First-principles data

| Compound | Symmetry | Case | Theory | Remark | Result |
|---|---|---|---|---|---|
| NiPtAgAl | P4mm | - | DFT (PBE) | doubtful | mean nearest-neighbour distance 2.559 angstrom; cell length c 6.552 angstrom |
| ordered Ge₀.₂Si₀.₈C | P3m1 | in the SnSi₄C₅ lattice | DFT (PBE) | - | mean nearest-neighbour distance 1.949 angstrom; avg. NN distance at the Ge site (4 neighbors) 2.002 angstrom |
| Ca₂RuNbO₆ | I4/m | in the Sr₂RuNbO₆ lattice | DFT (PBE) | - | mean nearest-neighbour distance 2.116 angstrom; avg. NN distance at the Ca site (12 neighbors) 2.842 angstrom |
| Al₄SnO₈ | C2/m | (001) biaxial strain, ε∥ = +1.5%, ε⊥ = 0 | DFT (PBEsol) | - | mean nearest-neighbour distance 1.841 angstrom; minimum first-shell distance around Al 1.781 angstrom; longest Al–neighbour distance in the first coordination sphere 2.053 angstrom |
| ordered PtSb₀.₅As₀.₅ | P6̄m2 | (0001) biaxial strain, ε∥ = +2%, ε⊥ = 0 | DFT (PBEsol) | - | mean nearest-neighbour distance 2.701 angstrom; minimum first-shell distance around As 2.723 angstrom; longest As–neighbour distance in the first coordination sphere 2.723 angstrom |
| Ta₃TiVC₅ | I4mm | uniaxial ε_[001] = +2.25%, ε⊥ = 0 | DFT (PBE) | - | mean nearest-neighbour distance 2.195 angstrom; minimum first-shell distance around V 2.201 angstrom; longest V–neighbour distance in the first coordination sphere 2.213 angstrom |
| InGa₃Al₂As₆ | C2 | +1.8% [001]/[010] shear strain | DFT (PBE) | - | mean nearest-neighbour distance 2.499 angstrom; minimum first-shell distance around Al 2.483 angstrom; longest Al–neighbour distance in the first coordination sphere 2.515 angstrom |
| LiInCo₂O₄ | C2/m | in the LiAgCo₂O₄ lattice | DFT (PBEsol) | - | mean nearest-neighbour distance 2.033 angstrom; avg. NN distance at the In site (6 neighbors) 2.154 angstrom |
| KSrHfBiO₆ | F4̄3m | (001) biaxial strain, ε∥ = +2.25%, ε⊥ = 0 | DFT (PBEsol) | - | mean nearest-neighbour distance 2.255 angstrom; minimum first-shell distance around Bi 2.077 angstrom; longest Bi–neighbour distance in the first coordination sphere 2.126 angstrom |
| Fe₃Pt₄Ni₅ | Amm2 | (010) biaxial strain, ε∥ = +4.5%, ε⊥ = 0 | DFT (PBEsol) | - | mean nearest-neighbour distance 2.573 angstrom; minimum first-shell distance around Ni 2.542 angstrom; longest Ni–neighbour distance in the first coordination sphere 2.891 angstrom |
| TiSn₂SSe₅ | P3m1 | uniaxial ε_[112̄0] = +3%, ε⊥ = 0 | r²SCAN+D3(BJ) | doubtful: the cells may differ in a second way, such as a distortion that only some of them made, so their differences needn't come from the stated change | mean nearest-neighbour distance 2.619 angstrom; minimum first-shell distance around Se 2.556 angstrom |
| TiWO₅ | Pmm2 | in the HfWO₅ lattice | DFT (PBEsol) | - | mean nearest-neighbour distance 1.828 angstrom; avg. NN distance at the Ti site (5 neighbors) 2.000 angstrom |
| Mo4AlC3 | P63/mmc | +3% uniaxial strain along [11-20], other dimensions held | DFT (r2SCAN) | - | mean nearest-neighbour distance 2.211 angstrom; minimum first-shell distance around C 2.053 angstrom; longest C–neighbour distance in the first coordination sphere 2.262 angstrom |
| FeCo | R-3m | on the lattice of IrCo | DFT (PBEsol) | - | mean nearest-neighbour distance 2.566 angstrom; avg. NN distance at the Fe site (12 neighbors) 2.599 angstrom |
| ZrTe₂ | P3̄m1 | (0001) biaxial strain, ε∥ = +1%, ε⊥ = 0 | PBE+D3(BJ) | - | mean nearest-neighbour distance 2.889 angstrom; minimum first-shell distance around Te 2.889 angstrom; longest Te–neighbour distance in the first coordination sphere 2.889 angstrom |
| CrMo₃N₂ | C2/m | in the WMo₃N₂ lattice | DFT (LDA) | doubtful | mean nearest-neighbour distance 2.050 angstrom; avg. NN distance at the Cr site (3 neighbors) 2.018 angstrom |